{"compound": "wurtzite ZnO co-doped with Li (8.33% of cation sites) and Y (8.33% of cation sites)", "system": "no applied stress, one SQS realization with cell contents Zn40Li4Y4O48", "method": "r2SCAN+rVV10", "remark": "this method missed its lab check", "optical permittivity perpendicular to c": 4.14, "optical permittivity along c": 4.16}
{"compound": "wurtzite GaN co-doped with Sr (25% of cation sites) and Ti (25% of cation sites)", "system": "no applied stress, one SQS realization with cell contents Ga24Sr12Ti12N48", "method": "DFT (LDA)", "remark": "the same calculation in r2SCAN+rVV10 missed its lab check", "optical permittivity perpendicular to c": 6.96, "optical permittivity along c": 6.91}
{"compound": "wurtzite GaN co-doped with Li (8.33% of cation sites) and Zr (16.7% of cation sites)", "system": "no applied stress, one SQS realization with cell contents Ga36Zr8Li4N48", "method": "hybrid DFT (HSE06)", "remark": "the same calculation in r2SCAN+rVV10 missed its lab check", "optical permittivity perpendicular to c": 5.45, "optical permittivity along c": 5.58}